DFT results

crystal & space group & case & functional & remark & result \\
\hline
atomic H adsorbed on Al-terminated γ-TiAl(110) precovered with 7.3 I per nm² & - & 1.37 nm² cell & rev-vdW-DF2 & this method missed its lab check on clean surfaces; the surface itself rearranges; the layer rearranges into a lower form than its reference; an adsorbed state may be short-lived; the search may have missed a lower arrangement of the layer; may include a further rebuilding of the surface & formation energy (against H2(g)) -0.98 eV; change in adsorption energy from the clean surface (positive if weaker) -0.42 eV \\
gas-phase proton-transfer reaction MoHCl$_{4}$ + H$_{2}$ → MoH$_{2}$Cl$_{3}$ + HCl & - & - & r²SCAN-D4//ωB97X-D3(BJ) & the same calculation in ωB97M-V missed its lab check on activation energies; a lower saddle may exist & activation enthalpy at 298 K (from separated reactants, doublet path) 85.3 kJ/mol \\
TiB2 & P6/mmm & Fe migration by the vacancy mechanism, on Ti's site, paired with a vacancy of Ti & optB86b-vdW on r²SCAN geometries & not checked against measurements; activation energies built on it missed their lab check & migration barrier (within the (001) plane) 5.14 eV; upper bound on the migration barrier (in all three dimensions) 8.57 eV; top of the highest hop in which the guest moves (above the lowest guest-vacancy pair) 2.97 eV \\
bixbyite In$_{2}$O$_{3}$ & - & Cd$_{In}$ center, on the In site with 6 O neighbours at a mean 2.19 Å, net spin 1 μB at charge 0 and 0 μB at charge -1 & DD-r²SCAN & the host also self-traps holes; such barriers missed their lab check, and real ones can be far lower & Marcus capture barrier (hole capture at charge -1) 0.15 eV \\